Computed values

scalar-relativistic r²SCAN gives an isolated neutral Ge–Ta atom pair (best candidate found for the electronic ground state) a HOMO level at 1.4 Å separation of -3.88 eV, a HOMO level at 1.5 Å separation of -4.14 eV, a HOMO level at 1.6 Å separation of -4.51 eV, a HOMO level at 1.8 Å separation of -4.44 eV, a HOMO level at 2 Å separation of -4.49 eV and a HOMO level at 2.2 Å separation of -4.82 eV.
scalar-relativistic r²SCAN gives an isolated neutral Ti–Br atom pair (best candidate found for the electronic ground state) a HOMO level at 0.25 Å separation of -1.44 eV, a HOMO level at 0.3 Å separation of -2.54 eV, a HOMO level at 0.35 Å separation of -2.63 eV, a HOMO level at 0.4 Å separation of -3.49 eV, a HOMO level at 0.45 Å separation of -3.48 eV and a HOMO level at 0.5 Å separation of -3.38 eV.
scalar-relativistic r²SCAN gives an isolated neutral Sc–W atom pair (best candidate found for the electronic ground state) a HOMO level at 0.3 Å separation of -4.58 eV, a HOMO level at 0.35 Å separation of -4.98 eV, a HOMO level at 0.4 Å separation of -4.72 eV, a HOMO level at 0.45 Å separation of -4.52 eV, a HOMO level at 0.5 Å separation of -4.45 eV and a HOMO level at 0.6 Å separation of -4.40 eV.
scalar-relativistic r²SCAN gives an isolated neutral Mg–Fe atom pair (best candidate found for the electronic ground state) a HOMO level at 1 Å separation of -3.01 eV, a HOMO level at 1.1 Å separation of -3.12 eV, a HOMO level at 1.2 Å separation of -3.47 eV, a HOMO level at 1.3 Å separation of -3.09 eV, a HOMO level at 1.4 Å separation of -2.80 eV and a HOMO level at 1.5 Å separation of -3.70 eV.
scalar-relativistic r²SCAN predicts that an isolated neutral Na–Os atom pair (best candidate found for the electronic ground state) has a HOMO level at 0.6 Å separation of -4.78 eV, a HOMO level at 0.7 Å separation of -4.73 eV, a HOMO level at 0.8 Å separation of -4.21 eV, a HOMO level at 0.9 Å separation of -3.60 eV, a HOMO level at 1 Å separation of -2.35 eV and a HOMO level at 1.1 Å separation of -2.84 eV.
scalar-relativistic r²SCAN predicts that an isolated pair of neutral Cs and La atoms (lowest electronic state found) has a HOMO level at 0.35 Å separation of -2.95 eV, a HOMO level at 0.4 Å separation of -2.77 eV, a HOMO level at 0.45 Å separation of -2.40 eV, a HOMO level at 0.5 Å separation of -8.74 eV, a HOMO level at 0.6 Å separation of -6.62 eV and a HOMO level at 0.7 Å separation of -4.64 eV.
scalar-relativistic r²SCAN predicts that an isolated pair of neutral Se and Sn atoms (lowest electronic state found) has a HOMO level at 2.2 Å separation of -6.48 eV.
scalar-relativistic r²SCAN predicts that an isolated neutral Se–Ru atom pair (best candidate found for the electronic ground state) has a HOMO level at 0.3 Å separation of -3.61 eV, a HOMO level at 0.35 Å separation of -5.02 eV, a HOMO level at 0.4 Å separation of -5.65 eV, a HOMO level at 0.45 Å separation of -5.81 eV, a HOMO level at 0.5 Å separation of -4.82 eV and a HOMO level at 0.6 Å separation of -4.68 eV.